Simulation summary

formula	symmetry	system	method	Λ_median of heat-carrying phonons [nm]	median group velocity of heat-carrying phonons [km s⁻¹]	thermal-conductivity-weighted median phonon lifetime [ps]
AlSiP	R3m	for T = 300 K	r²SCAN	220	4.4	48
PdCr2O6	Pnnm	for T = 600 K	r²SCAN+U	37	3.8	7.8
C40 CrSi2	P6_222	for T = 600 K	r²SCAN	15	4.7	3.8
Sr6GaN5	P6_3/mcm	for T = 600 K	r²SCAN	10	2.7	4.0
Ba2Nb2O7	Cmc2_1	for T = 600 K	r²SCAN	1.9	2.4	1.2
layered double perovskite La2CuSnO6	-	for T = 300 K	r²SCAN	43	2.7	12
Sn3O4	P42/mbc	at 600 K	r²SCAN	40	2.2	14
Ca4BiSbO	I4mm	for T = 300 K	r²SCAN+rVV10	48	2.4	20
NiTi3V2(PO4)6	R3	for T = 300 K	r²SCAN+U	59	4.1	11
Sc2Te5O13	P-1	for T = 600 K	r²SCAN+rVV10	14	2.4	5.1
Sr2Mn2OSe2F2	I4/mmm	for T = 300 K	r²SCAN	3.9	2.3	2.0
Ca2Ru2O7	Ima2	for T = 300 K	r²SCAN	24	3.4	5.7
MoO3	R3c	at 600 K	r²SCAN	3.8	3.0	1.2
La4N2Te3	C2/m	for T = 300 K	r²SCAN+rVV10	12	1.6	8.5
SrAg2SnSe2S2	C2	for T = 300 K	r²SCAN+rVV10	6.4	1.5	4.4
Zn3WN4	I-42m	for T = 600 K	r²SCAN	69	2.9	19